Computed values

PBE0-D3(BJ) on r2SCAN+rVV10 geometries predicts that the reaction Ge-O + CH3OH → Ge-OCH3 + H-O of one molecule with one Ge-O bond in amorphous phase of GeO2 (at one 1.75 Å bond picked for a low transition state, with the attacked Ge bonded to 4 O, and the leaving O to 2 Ge at an angle of 113° to the bond) (remark: the same calculation in r2SCAN+rVV10 missed its lab check on reaction energies; a learned potential made the glass; the attacked bond doesn't fully break) has a reaction energy relative to the gas-phase molecule and the pristine glass (negative = exothermic) of -0.50 eV.

LAK on r2SCAN geometries gives an O atom (bonded to 2 In and 1 Ga at 1.91 to 2.16 Å) in amorphous In-Ga oxide (In:Ga = 1:2) (defect-free, quenched sample 5) (remark: such values missed their lab check; a learned potential made the glass) an oxygen-17 quadrupolar coupling C_Q of 5.55 MHz.

harmonic transition-state theory on rev-vdW-DF2 gives acac dissociation from adsorbed Al(acac)(CH3)2 to Al(CH3)2* + acac* on Cu(111) (acac: acetylacetonate) (remark: this method missed its lab check on barriers; DFT didn't follow the whole path) a log10 kf(200 °C) in s⁻¹ of -2.8, a log10 kf(300 °C) in s⁻¹ of 0.0, a log10 kf(400 °C) in s⁻¹ of 1.9, a log10 of the site-normalized backward rate constant in s⁻¹ at unit coverages, 300 °C of 11.8 and a log10 of the probability of reaction per surface impingement from the gas at 300 °C of -11.1.

HSE06 predicts that the Sn_La defect in hexagonal La2O3 [#164] (charge -2, spin 1/2, about C1 symmetry, nucleus: La with 7 O at 2.32 to 2.81 Å, 4.03 Å from the atom with the most spin, mean of 2 alike) (remark: this charge is never the stable one; the isotropic part lacks core polarization) has a smallest-magnitude principal value of the HFC tensor A(¹³⁹La) of 14.1 MHz, a principal ¹³⁹La hyperfine coupling of second-largest magnitude of 14.4 MHz and a largest-magnitude principal value of the ¹³⁹La hyperfine tensor of 21.2 MHz.

r2SCAN+rVV10//rev-vdW-DF2 gives Cl loss from SiH3Cl* to give SiH3* and Cl* on the Si-terminated (112) facet of tetragonal-phase WSi2 already carrying 12.9 O adatoms per nm² (1.24 nm² cell) (remark: the same calculation in rev-vdW-DF2 missed its lab check on clean surfaces' barriers; the surface itself rearranges; may include a further rebuilding of the surface) an ETS − E(separately adsorbed products) of 2.08 eV and an Ea,app (from the gas-phase reactant) of 1.12 eV.

r2SCAN+rVV10 predicts that rock-salt AlN doped with 25 at.% Y (cation basis) (stress-free, one quasi-random Al36Y12N48 cell) (remark: this method missed its lab check) has a ΔE vs. wurtzite (B4) of 161.4 meV per formula unit.

PBE0-D3(BJ)/SMD//B3LYP-D4 predicts that the aqueous cleavage of the Si-O bond of Si(CH3)2(OH)-OSiH3 (a cluster model of a low-k organosilicate) by F⁻ with NH4⁺ (3 further explicit waters, etchant at 1 mol/L, its parts already together, associative path) (remark: this method missed its lab check) has a G_rel of the reactant complex (RC) at 25 °C, with the infinitely separated reactants set to zero of 15.7 kJ/mol, a Gibbs energy of activation Δ‡G for TS1 measured from the isolated reactants (formation of the Si-F bond, 25 °C) of 68.8 kJ/mol, a ΔG of the adduct intermediate with respect to the separate reactants at 25 °C of 61.9 kJ/mol, a Gibbs energy at 25 °C of the second transition state, where the silicon–oxygen bond breaks, referenced to infinitely separated reactants of 75.7 kJ/mol and a ΔGPC relative to isolated reactants (T = 25 °C) of 28.9 kJ/mol.

HSE06 gives a Ga vacancy near the interface between Al2SiO5 and GaN(0001) (4.1 Å into the GaN from interface 2, the N face, (000-1), of GaN against Al2SiO5, at a site bonded to 4 N) (remark: one site in one model; this method missed its lab check) a (-1/-2) charge transition level above the VBM of amorphous Al2SiO5 of 2.86 eV and a conduction band minimum of amorphous Al2SiO5 minus the (-1/-2) charge transition level of 2.85 eV.

rev-vdW-DF2 predicts that the reaction Rh(EtCp)(chd)* → Rh(EtCp)* + chd* on Rh(211) precovered with 7.9 NH per nm² (1.78 nm² cell, chd: 1,3-cyclohexadiene) (remark: this method missed its lab check on clean surfaces' barriers; any barrier to entering the layer is left out) has an Ea,app (from the gas-phase reactant) of 0.02 eV.

CCSD(T)//ωB97X-D3(BJ) gives the gas-phase ion-pair formation e⁻ + GaMe2(SiMe3) → GaMe(SiMe3)⁺ + CH3⁻ + e⁻ (remark: not checked against measurements) a 0 K thermochemical threshold energy of 8.60 eV.

PBEsol gives the band of the C-O stretch of CO bonded to W (the higher in wavenumber of 2 such; one mode per cell) at the reacting site before the step W(CO)5* → W(CO)4* + CO* (earlier: W(CO)6 dissociates at its bond to CO) on Ru(0001) (clean) (1.0 nm² cell) (remark: not checked against measurements) an integrated IR absorption intensity per cell, polarised along the surface normal of 660 km/mol.

RPBE//r2SCAN+rVV10 predicts that the clean ZrN(100) surface after uptake of 7.2 Cl atoms/nm² (0.84 nm² cell) has an electron work function of 5.64 eV and a Φ(modified) − Φ(unmodified) of 3.52 eV.

r2SCAN predicts that an extra Rh atom in borophosphosilicate glass with three B and two P to 14 Si (charge +1, mean over cells) (remark: the glass is a bond-switching model) has a Bader charge of rhodium (Rh) at the beginning of the diffusion hop of 0.77 e, a net spin moment at the initial site of the migration path of 2 μB, a first-neighbor distance of Rh at the starting point of the migration path of 2.21 Å and a network deformation energy of the glass in the initial configuration of the diffusion hop of 0.35 eV.

LAK on r2SCAN geometries predicts that GaP (F-43m) with Te on 6.25% of the P sites (1.5×10²¹ cm⁻³) (periodic array of neutral dopants, at the undoped r2SCAN lattice, no spin-orbit coupling) (remark: not checked against measurements) has a shift of the valence band maximum on doping, referenced to the host atomic cores of -0.048 eV, a spectral weight retained by the valence band edge of 98 %, a Te contribution to the valence band maximum of 7.2 %, a ΔE_CBM (doped minus undoped, host cores aligned) of -0.145 eV, a retained spectral weight at the conduction band minimum (CBM) of 84 % and a Te character of the CBM of 4.8 %.

RPBE//rev-vdW-DF2 predicts that the reaction HI* → H* + I* on Mo(110) precovered with 2.3 acac per nm² (1.75 nm² cell, acac: acetylacetonate) (remark: the layer rearranges into a higher form than its reference, and a lower one may exist; the layer has a lower arrangement that the search missed; the saddle is mainly another motion than the bond's breaking) has an ETS − E(separately adsorbed products) of 2.95 eV.

HSE06-D3(BJ) on r2SCAN+rVV10 geometries gives one P atom on a free-standing trigonal-prismatic (1H) MoS2 monolayer with one upper-plane S atom exchanged for O (where it lands from below) a total magnetic moment μ_tot (spin contribution) of 1 μB and a computed Γ–Γ electronic gap with 81 membrane atoms per supercell of 1.08 eV.

r2SCAN gives an As vacancy near the interface of pseudomorphic Al0.25Ga0.75As on GaAs(001) (0.7 Å into the GaAs from interface 1, at a site bonded to 4 Ga) (remark: one site in one model; the defect moves or rebonds away from this site; not converged with the cell's size; the same calculation in HSE06 missed its lab check) an effective correlation energy U_eff at charge state -1 of 0.36 eV and an effective correlation energy U_eff at charge state -2 of -0.25 eV.

RPBE//r2SCAN+rVV10 gives the etch step (*As)2(*AsBr)GaBr → the surface without it + GaBr(g) (GaBr leaving; once the site has reacted with 1 Br2) on clean GaAs(110) surface (1.35 nm² cell) (remark: not checked against measurements; it's only for a move to another site) a reaction energy to the adsorbed products, before desorption of 0.84 eV.

rev-vdW-DF2 gives the reaction CHCHN* → C2H2* + N* on Co/Si-terminated CoSi2(110) (remark: this method missed its lab check) a transition-state energy relative to the adsorbed reactant of 1.45 eV.

PBEsol predicts that the band of the skeletal bend at CH bonded to two C and Ru (mixed with the antisymmetric Ru-C stretch of CH bonded to two C and Ru; the lower in wavenumber of 2 such; 2 modes per cell) at the reacting site before the step O-Ru(C5H5)* + H2O + H2O → O-Ru(OH)* + CpH + H2O (earlier: RuCp2 binds at O-H and loses Cp as CpH) on α-cristobalite SiO2(101) with a single-silanol density of 4.9 nm⁻² (1.6 nm² cell) (remark: not checked against measurements) has an integrated IR absorption intensity per cell, polarised along the surface normal of 3.2 km/mol.

r2SCAN predicts that S trapped at a vacancy of W in WN [Pm-3m] (S next to 3 W and 3 N, host N displaced off the lattice sites) (remark: rough, from a coarse k-mesh) has a defect relaxation volume of 7.0 Å³.

r2SCAN+rVV10 gives the reaction Bi (adatom) + As (top layer) → Bi (top layer) + As (adatom) (incorporation of an adatom) on clean Si(001)-2×1, with its top layer of As (2.36 nm² cell) a mean length of the bonds between the bismuth adatom and neighbouring substrate atoms of 2.72 Å and a mean bismuth–host bond length with bismuth in the outermost layer of 2.71 Å.

rev-vdW-DF2 predicts that In in place of one Ni atom 4.3 Å below the Al-terminated NiAl(100) surface (remark: this method missed its lab check on pure metals; the clean slab may be magnetic) has a reaction energy for substituting In for Ni, consuming InH3(g) and releasing 3/2 H2(g) and ferromagnetic Ni(s) of 1.05 eV.

r2SCAN-D4//ωB97X-D3(BJ) predicts that the gas-phase dissociative electron attachment e⁻ + PMe2(tBu) → PMe(tBu)⁻ + CH3 (remark: not checked against measurements) has a 0 K thermochemical threshold energy of 2.13 eV.